First-principles data

crystal  space group  measured  method  result
SbScSe$_2$Te  R3m, no. 160  -  PBE+D3(BJ)  arithmetic mean of the Voigt and Reuss shear moduli 27.31 GPa; Young's modulus E in the Hill approximation 67.70 GPa; C11 89.08 GPa; C12 24.20 GPa; C13 24.41 GPa
AsCo$_2$SbSe$_2$  P2$_1$, no. 4  -  PET-OMat-S (machine-learned potential)  arithmetic mean of the Voigt and Reuss shear moduli 72.79 GPa; Young's modulus E in the Hill approximation 180.9 GPa; Voigt-Reuss-Hill Poisson ratio ν$_{VRH}$ 0.243; longitudinal wave velocity of the polycrystalline aggregate 5.306 km s⁻¹; transverse elastic wave velocity in the polycrystal 3.092 km s⁻¹; Debye characteristic temperature from elastic data 395.8 K
anatase O$_2$Ti  -  O2Ti (rutile, P42/mnm): shear modulus = 112.44 GPa (single crystal, 298 K, Hill average from single-crystal constants, ultrasonic pulse); O2Ti (tetragonal): Young's modulus = 287 GPa (polycrystal, 293 K)  DFT (LDA)  arithmetic mean of the Voigt and Reuss shear moduli 50.26 GPa; Young's modulus E in the Hill approximation 138.7 GPa; C11 389.8 GPa; C12 174.4 GPa; C13 159.4 GPa; C33 171.2 GPa
Cl$_2$KNa  P4/mmm, no. 123  -  DFT-PBEsol  arithmetic mean of the Voigt and Reuss shear moduli 11.87 GPa; Young's modulus E in the Hill approximation 30.17 GPa; C11 36.79 GPa; C12 21.15 GPa; C13 7.77 GPa; C33 50.46 GPa
Cl$_8$HfZr  P2, no. 3  -  DFT (LDA)  arithmetic mean of the Voigt and Reuss shear moduli 12.32 GPa; Young's modulus E in the Hill approximation 32.04 GPa; ω$_{max}$(Γ) of the simulation cell 412.0 cm^-1; Voigt-Reuss-Hill Poisson ratio ν$_{VRH}$ 0.300
Sc2AlN3  C2/m  -  DFT-PBEsol  arithmetic mean of the Voigt and Reuss shear moduli 157.5 GPa; Young's modulus E in the Hill approximation 382.2 GPa
BiSb$_2$ScTe$_6$  Pm, no. 6  -  MACE-MPA-0+D3(BJ) (machine-learned potential)  arithmetic mean of the Voigt and Reuss shear moduli 18.40 GPa; Young's modulus E in the Hill approximation 46.28 GPa; ω$_{max}$(Γ) of the simulation cell 209.2 cm^-1; alloy formation enthalpy from the P2/m parent compounds BiSbTe$_3$ and ScSbTe$_3$ -0.341 meV per atom
GeNi$_2$Si  Pmc2$_1$, no. 26  -  SevenNet-0 (machine-learned potential)  arithmetic mean of the Voigt and Reuss shear moduli 35.45 GPa; Young's modulus E in the Hill approximation 98.49 GPa
Ge$_4$O$_{16}$Si$_2$SnZr  Cm, no. 8  -  MACE-MPA-0+D3(BJ) (machine-learned potential)  arithmetic mean of the Voigt and Reuss shear moduli 126.7 GPa; Young's modulus E in the Hill approximation 318.8 GPa; ω$_{max}$(Γ) of the simulation cell 849.1 cm^-1; alloy formation enthalpy from the Pm parent compounds SnGe$_2$SiO$_8$ and ZrGe$_2$SiO$_8$ 7.113 meV per atom; Voigt-Reuss-Hill Poisson ratio ν$_{VRH}$ 0.258; longitudinal wave velocity of the polycrystalline aggregate 8.257 km s⁻¹
Zn5HgS6  Pm  -  Stillinger-Weber (force field)  arithmetic mean of the Voigt and Reuss shear moduli 25.86 GPa; Young's modulus E in the Hill approximation 70.28 GPa; ω$_{max}$(Γ) of the simulation cell 466.3 cm^-1; Voigt-Reuss-Hill Poisson ratio ν$_{VRH}$ 0.359; longitudinal wave velocity of the polycrystalline aggregate 4.940 km s⁻¹; transverse elastic wave velocity in the polycrystal 2.317 km s⁻¹
GeMgN$_2$  P3m1, no. 156  -  PET-MAD-S 1.6 (machine-learned potential)  arithmetic mean of the Voigt and Reuss shear moduli 83.70 GPa; Young's modulus E in the Hill approximation 208.6 GPa; C11 261.9 GPa; C12 90.48 GPa; C13 53.76 GPa; C33 311.1 GPa
WMoSi4  Cmmm  -  MACE-MPA-0 (machine-learned potential)  arithmetic mean of the Voigt and Reuss shear moduli 188.0 GPa; Young's modulus E in the Hill approximation 459.9 GPa
B1 CTa  -  shear modulus = 220 GPa (B1, 300 K), Young's modulus = 560 GPa, C11 = 550 GPa (B1, single crystal, neutron data), C12 = 150 GPa (B1, single crystal, neutron data), C44 = 153 GPa (B1, single crystal, ultrasonics), Poisson's ratio = 0.24 (face centered cubic)  PET-OMAD-S (machine-learned potential)  arithmetic mean of the Voigt and Reuss shear moduli 156.3 GPa; Young's modulus E in the Hill approximation 400.9 GPa; C11 663.3 GPa; C12 129.3 GPa; C44 107.5 GPa; Voigt-Reuss-Hill Poisson ratio ν$_{VRH}$ 0.282
GeSeSnTe  R3m, no. 160  -  PET-OMAD-S (machine-learned potential)  arithmetic mean of the Voigt and Reuss shear moduli 24.05 GPa; Young's modulus E in the Hill approximation 59.97 GPa; C11 79.17 GPa; C12 22.03 GPa; C13 26.83 GPa; C33 51.41 GPa
HfTi7Si8  Pm  -  PET-MAD-S 1.6 (machine-learned potential)  arithmetic mean of the Voigt and Reuss shear moduli 94.61 GPa; Young's modulus E in the Hill approximation 231.2 GPa; Voigt-Reuss-Hill Poisson ratio ν$_{VRH}$ 0.222
NbWSe3Te  P3m1  -  rVV10  arithmetic mean of the Voigt and Reuss shear moduli 22.78 GPa; Young's modulus E in the Hill approximation 58.38 GPa; C11 124.1 GPa; C12 42.52 GPa; C13 13.45 GPa; C33 56.00 GPa